Calculated properties

gaseous Zr(NH2)3(NMe2), name: triamido(dimethylamido)zirconium by ωB97M-V//ωB97X-D3(BJ) (remark: more diffuse functions might bind the anion more; the ion is at best metastable) → Zr 4d component of the MO hosting the attached electron after geometry relaxation of the anion 55 %, Zr 5s component of the MO hosting the attached electron after geometry relaxation of the anion 22 %, H 1s component of the MO hosting the attached electron after geometry relaxation of the anion 5 %, fraction of the excess-electron orbital not spanned by the occupied free-atom shells at the anion equilibrium geometry 14 %, root-mean-square radius of the excess electron's orbital at the optimized anion geometry 2.7 Å
Chevrel-phase YMo6S8 by r²SCAN → a-axis length of the hexagonal cell 9.143 Å, hexagonal lattice constant c 11.319 Å
NiAl [Pm-3m], step along [011] on the Al-ended (100) surface, unreconstructed, one layer high, from the vicinal (6 -1 1) surface with terraces 12.2 Å wide, third lowest-energy edge termination in PBEsol at midway chemical potentials, whose least coordinated atom is Al with 4 neighbours, with 1 more Al atom per period than the crystal and its terraces would have by RPBE on rescaled PBEsol geometries (remark: rough, as it depends on the slab's thickness; such dipoles came out smaller than the few measured ones) → step-induced dipole moment μ per edge repeat (μ > 0 lowers the work function) -0.250 D
one Mn atom on free-standing monolayer h-BN with a 21.8° tilt boundary of pentagons and heptagons, with N-N bonds, where it lands from above, in a periodic sheet of 96 atoms by r2SCAN+rVV10 (remark: the cell has a second, opposite boundary) → ε_HOMO relative to E_vac on the atom's side -4.39 eV, lowest unoccupied level relative to vacuum on the atom side -2.64 eV
rutile GeO2, (N_O + V_O) complex, charge +2, spin 1/2, about C2v symmetry, nucleus: Ge with 4 O at 1.76 to 1.88 Å and 1 N at 1.86 Å, 1.86 Å from the atom with the most spin, mean of 2 alike by HSE (remark: the isotropic part lacks core polarization) → isotropic component of the germanium-73 hyperfine tensor 22.4 MHz, uniaxial part (A∥ − A_iso)/2 of the Ge-73 hyperfine tensor 0.49 MHz
non-crystalline InGaZnO4 formed by cooling at 3 kelvin per picosecond, O atom (bonded to 2 Ga and 1 Zn at 1.80 to 1.98 Å), defect-free, melt-quenched sample 5 by HSE06 on r2SCAN geometries (remark: such values missed their lab check; a learned potential made the glass; the sign means little, as η is near 1) → ¹⁷O quadrupole coupling C_Q (eQV_zz/h) 4.49 MHz
amorphous In-Ga-Zn-O (In:Ga:Zn = 1:3:6), O atom (of a hydroxyl; neighbours Zn at 2.03 Å (which has 4 O), Zn at 2.11 Å (5 O), In at 2.28 Å (5 O); H at 1.002 Å; 1.0 Å from the defect) at interstitial H (charge +1; as a hydroxyl; nearest metals Zn at 2.4 Å, Zn at 2.5 Å, Zn at 2.7 Å, Ga at 2.9 Å and In at 2.9 Å) by r2SCAN with half a core hole (remark: such values missed their lab check; a learned potential made the glass) → O K-edge absorption onset shift relative to the same atom without the defect 2.36 eV, change in oxygen K-edge X-ray absorption centroid energy from that of the same atom without the defect 1.41 eV
electron-induced heterolytic cleavage CH2FCl → CHFCl⁺ + H⁻ in the gas phase by ωB97M-V//ωB97X-D3(BJ) (remark: not checked against measurements) → minimum energy thermochemically required for the reaction at 0 K 11.75 eV